Simulation summary

[r²SCAN+rVV10] C16H12FeN8 [C2/c]: shear modulus G = 5.9 GPa, modulus of elasticity = 15.9 GPa, ν = 0.36, calculated density = 1.60 g/cm³, bulk modulus B = 15.9 GPa, universal anisotropy factor A_U = 2.5
[r2SCAN] MoCoKS3 [P2_1/m]: VB1–VB2 splitting in the spin channel of the VBM = 0.18 eV
[r²SCAN+rVV10] Tl3CmBr6 [P2_1/c]: valence band edge splitting ΔE_v between spin channels = 0.23 eV, energy of the other spin channel's band edge above the conduction band minimum = 0.42 eV
[HSE06] NbCoSe4 [Pmn2_1]: theoretical VBM–CBM gap = 0.00 eV
[r2SCAN] TaNb4In [C2/m]: optical dielectric constant (real part, 633 nm) = -1.3, imaginary part of the dielectric function at 633 nm = 23
[r2SCAN] GaMo8Nb2 [C2/m]: cell volume per atom = 15.9 Å³ per atom
[r²SCAN+rVV10] C7H4AsF7N4S3 [P-1]: CBM effective mass = 4.60 mₑ
[r²SCAN+U] Ni2Rb2TeO6 [C2/m]: VB1–VB2 splitting in the spin channel of the VBM = 0.00 eV